Task: estimate the SOGGA result for BaSrCa2S8 (No. 3).
Answer: bulk modulus B 45 GPa